Simulation summary

[r2SCAN+rVV10 shifted to the HSE06 gap] Br5 Rb1 Ti1 in Imm2: photon energy at which the direct absorption coefficient reaches 1 μm⁻¹ = 3.02 eV, theoretical offset of the absorption onset above the band gap = 0.10 eV, photon energy at which the direct absorption coefficient reaches 10 μm⁻¹ = 3.24 eV, direct optical absorption coefficient α at λ = 589 nm = 0.00 per μm, ideal solar cell efficiency for a 0.5 μm thick absorber with direct absorption only = 4.3 %
[r2SCAN+rVV10 shifted to the HSE06 gap] Br3 N1 Pr1 Y1 in C2/m (remark: 4f levels left out): photon energy at which the direct absorption coefficient reaches 1 μm⁻¹ = 3.44 eV, theoretical offset of the absorption onset above the band gap = 0.65 eV, photon energy at which the direct absorption coefficient reaches 10 μm⁻¹ = 4.11 eV, direct optical absorption coefficient α at λ = 589 nm = 0.00 per μm, ideal solar cell efficiency for a 0.5 μm thick absorber with direct absorption only = 1.1 %
[r2SCAN shifted to the HSE06 gap] K2 Mo1 O4 in C2/m: photon energy at which the direct absorption coefficient reaches 1 μm⁻¹ = 6.03 eV, theoretical offset of the absorption onset above the band gap = 0.16 eV, photon energy at which the direct absorption coefficient reaches 10 μm⁻¹ = 6.13 eV, direct optical absorption coefficient α at λ = 589 nm = 0.00 per μm, ideal solar cell efficiency for a 0.5 μm thick absorber with direct absorption only = 0.0 %
[r2SCAN+rVV10 shifted to the HSE06 gap] LiHg2Cl5 in P1: photon energy at which the direct absorption coefficient reaches 1 μm⁻¹ = 4.10 eV, theoretical offset of the absorption onset above the band gap = 0.39 eV, photon energy at which the direct absorption coefficient reaches 10 μm⁻¹ = 4.52 eV, direct optical absorption coefficient α at λ = 589 nm = 0.00 per μm, ideal solar cell efficiency for a 0.5 μm thick absorber with direct absorption only = 0.0 %
[r2SCAN shifted to the HSE06 gap] Bi1 F8 Tl5 in R-3m: photon energy at which the direct absorption coefficient reaches 1 μm⁻¹ = 4.38 eV, theoretical offset of the absorption onset above the band gap = 0.01 eV, photon energy at which the direct absorption coefficient reaches 10 μm⁻¹ = 4.85 eV, direct optical absorption coefficient α at λ = 589 nm = 0.00 per μm, ideal solar cell efficiency for a 0.5 μm thick absorber with direct absorption only = 0.0 %
[r2SCAN shifted to the HSE06 gap] Ca2 O6 Sb1 Y1 in R-3: photon energy at which the direct absorption coefficient reaches 1 μm⁻¹ = 6.13 eV, theoretical offset of the absorption onset above the band gap = 0.34 eV, photon energy at which the direct absorption coefficient reaches 10 μm⁻¹ = 6.48 eV, direct optical absorption coefficient α at λ = 589 nm = 0.00 per μm, ideal solar cell efficiency for a 0.5 μm thick absorber with direct absorption only = 0.0 %
[r2SCAN+U shifted to the HSE06 gap] Nb2 Ni1 O9 Sr3 in P-3m1: photon energy at which the direct absorption coefficient reaches 1 μm⁻¹ = 4.49 eV, theoretical offset of the absorption onset above the band gap = 0.41 eV, photon energy at which the direct absorption coefficient reaches 10 μm⁻¹ = 5.05 eV, direct optical absorption coefficient α at λ = 589 nm = 0.00 per μm, ideal solar cell efficiency for a 0.5 μm thick absorber with direct absorption only = 0.0 %
[r2SCAN+rVV10 shifted to the HSE06 gap] C6H5N3O in P21/c: photon energy at which the direct absorption coefficient reaches 1 μm⁻¹ = 4.22 eV, theoretical offset of the absorption onset above the band gap = 0.07 eV, photon energy at which the direct absorption coefficient reaches 10 μm⁻¹ = 4.35 eV, direct optical absorption coefficient α at λ = 589 nm = 0.00 per μm, ideal solar cell efficiency for a 0.5 μm thick absorber with direct absorption only = 0.0 %
[r2SCAN+rVV10 shifted to the HSE06 gap] CuGeO3 in C2/m: photon energy at which the direct absorption coefficient reaches 1 μm⁻¹ = 4.12 eV, theoretical offset of the absorption onset above the band gap = 0.18 eV, photon energy at which the direct absorption coefficient reaches 10 μm⁻¹ = 4.28 eV, direct optical absorption coefficient α at λ = 589 nm = 0.00 per μm, ideal solar cell efficiency for a 0.5 μm thick absorber with direct absorption only = 0.0 %
[r2SCAN+rVV10 shifted to the HSE06 gap] C17H14N4S in P21: photon energy at which the direct absorption coefficient reaches 1 μm⁻¹ = 3.00 eV, theoretical offset of the absorption onset above the band gap = 0.19 eV, photon energy at which the direct absorption coefficient reaches 10 μm⁻¹ = 3.08 eV, direct optical absorption coefficient α at λ = 589 nm = 0.00 per μm, ideal solar cell efficiency for a 0.5 μm thick absorber with direct absorption only = 4.9 %
[r2SCAN shifted to the HSE06 gap] Cu1 F4 Zn1 in I-4: photon energy at which the direct absorption coefficient reaches 1 μm⁻¹ = 5.78 eV, theoretical offset of the absorption onset above the band gap = 0.43 eV, photon energy at which the direct absorption coefficient reaches 10 μm⁻¹ = 7.04 eV, direct optical absorption coefficient α at λ = 589 nm = 0.00 per μm, ideal solar cell efficiency for a 0.5 μm thick absorber with direct absorption only = 0.0 %
[r2SCAN shifted to the HSE06 gap] As1 F1 Mg2 O4 in Cc: photon energy at which the direct absorption coefficient reaches 1 μm⁻¹ = 6.26 eV, theoretical offset of the absorption onset above the band gap = 0.21 eV, photon energy at which the direct absorption coefficient reaches 10 μm⁻¹ = 7.14 eV, direct optical absorption coefficient α at λ = 589 nm = 0.00 per μm, ideal solar cell efficiency for a 0.5 μm thick absorber with direct absorption only = 0.0 %
[r2SCAN+rVV10 shifted to the HSE06 gap] C7H6ClNS in P-1: photon energy at which the direct absorption coefficient reaches 1 μm⁻¹ = 3.20 eV, theoretical offset of the absorption onset above the band gap = 0.04 eV, photon energy at which the direct absorption coefficient reaches 10 μm⁻¹ = 3.28 eV, direct optical absorption coefficient α at λ = 589 nm = 0.00 per μm, ideal solar cell efficiency for a 0.5 μm thick absorber with direct absorption only = 2.8 %
[r2SCAN+rVV10 shifted to the HSE06 gap] Ag1 Cl6 Na1 Sn2 in R3: photon energy at which the direct absorption coefficient reaches 1 μm⁻¹ = 4.32 eV, theoretical offset of the absorption onset above the band gap = 0.16 eV, photon energy at which the direct absorption coefficient reaches 10 μm⁻¹ = 4.36 eV, direct optical absorption coefficient α at λ = 589 nm = 0.00 per μm, ideal solar cell efficiency for a 0.5 μm thick absorber with direct absorption only = 0.0 %
[r2SCAN+rVV10 shifted to the HSE06 gap] Cl6 In2 Pb1 Sn1 in R3: photon energy at which the direct absorption coefficient reaches 1 μm⁻¹ = 3.57 eV, theoretical offset of the absorption onset above the band gap = 0.12 eV, photon energy at which the direct absorption coefficient reaches 10 μm⁻¹ = 3.66 eV, direct optical absorption coefficient α at λ = 589 nm = 0.00 per μm, ideal solar cell efficiency for a 0.5 μm thick absorber with direct absorption only = 1.0 %
[r2SCAN+U shifted to the HSE06 gap] Cr1 Fe1 Ni1 O4 in P21: photon energy at which the direct absorption coefficient reaches 1 μm⁻¹ = 3.28 eV, theoretical offset of the absorption onset above the band gap = 0.40 eV, photon energy at which the direct absorption coefficient reaches 10 μm⁻¹ = 3.52 eV, direct optical absorption coefficient α at λ = 589 nm = 0.00 per μm, ideal solar cell efficiency for a 0.5 μm thick absorber with direct absorption only = 2.2 %
[r2SCAN+U shifted to the HSE06 gap] MnSn(PO4)2 in P21/m: photon energy at which the direct absorption coefficient reaches 1 μm⁻¹ = 4.22 eV, theoretical offset of the absorption onset above the band gap = 1.19 eV, photon energy at which the direct absorption coefficient reaches 10 μm⁻¹ = 6.46 eV, direct optical absorption coefficient α at λ = 589 nm = 0.00 per μm, ideal solar cell efficiency for a 0.5 μm thick absorber with direct absorption only = 1.0 %
[r2SCAN+rVV10 shifted to the HSE06 gap] CH2HgN5 in P21/c: photon energy at which the direct absorption coefficient reaches 1 μm⁻¹ = 4.63 eV, theoretical offset of the absorption onset above the band gap = 0.17 eV, photon energy at which the direct absorption coefficient reaches 10 μm⁻¹ = 4.81 eV, direct optical absorption coefficient α at λ = 589 nm = 0.00 per μm, ideal solar cell efficiency for a 0.5 μm thick absorber with direct absorption only = 0.0 %
[r2SCAN+U shifted to the HSE06 gap] Ba2YFeO5 in Cmc21: photon energy at which the direct absorption coefficient reaches 1 μm⁻¹ = 4.29 eV, theoretical offset of the absorption onset above the band gap = 0.08 eV, photon energy at which the direct absorption coefficient reaches 10 μm⁻¹ = 4.68 eV, direct optical absorption coefficient α at λ = 589 nm = 0.00 per μm, ideal solar cell efficiency for a 0.5 μm thick absorber with direct absorption only = 0.0 %
[r2SCAN+rVV10 shifted to the HSE06 gap] Be1 F4 In1 Na1 in P21/m: photon energy at which the direct absorption coefficient reaches 1 μm⁻¹ = 4.25 eV, theoretical offset of the absorption onset above the band gap = 0.37 eV, photon energy at which the direct absorption coefficient reaches 10 μm⁻¹ = 4.26 eV, direct optical absorption coefficient α at λ = 589 nm = 0.00 per μm, ideal solar cell efficiency for a 0.5 μm thick absorber with direct absorption only = 0.0 %
[r2SCAN shifted to the HSE06 gap+SOC] Bi1 Na5 O14 P4 in P-1: photon energy at which the direct absorption coefficient reaches 1 μm⁻¹ = 5.17 eV, theoretical offset of the absorption onset above the band gap = 0.02 eV, photon energy at which the direct absorption coefficient reaches 10 μm⁻¹ = 5.31 eV, direct optical absorption coefficient α at λ = 589 nm = 0.00 per μm, ideal solar cell efficiency for a 0.5 μm thick absorber with direct absorption only = 0.0 %
[r2SCAN+rVV10 shifted to the HSE06 gap] KTlGa2Cl8 in R-3: photon energy at which the direct absorption coefficient reaches 1 μm⁻¹ = 6.29 eV, theoretical offset of the absorption onset above the band gap = 0.13 eV, photon energy at which the direct absorption coefficient reaches 10 μm⁻¹ = 6.53 eV, direct optical absorption coefficient α at λ = 589 nm = 0.00 per μm, ideal solar cell efficiency for a 0.5 μm thick absorber with direct absorption only = 0.0 %
[r2SCAN shifted to the HSE06 gap] As1 O4 Tb1 in I41/amd (remark: 4f levels left out): photon energy at which the direct absorption coefficient reaches 1 μm⁻¹ = 6.41 eV, theoretical offset of the absorption onset above the band gap = 0.33 eV, photon energy at which the direct absorption coefficient reaches 10 μm⁻¹ = 7.23 eV, direct optical absorption coefficient α at λ = 589 nm = 0.00 per μm, ideal solar cell efficiency for a 0.5 μm thick absorber with direct absorption only = 0.0 %
[r2SCAN+rVV10 shifted to the HSE06 gap] Na4LiAt5 in R-3m: photon energy at which the direct absorption coefficient reaches 1 μm⁻¹ = 3.45 eV, theoretical offset of the absorption onset above the band gap = 0.02 eV, photon energy at which the direct absorption coefficient reaches 10 μm⁻¹ = 4.46 eV, direct optical absorption coefficient α at λ = 589 nm = 0.00 per μm, ideal solar cell efficiency for a 0.5 μm thick absorber with direct absorption only = 1.4 %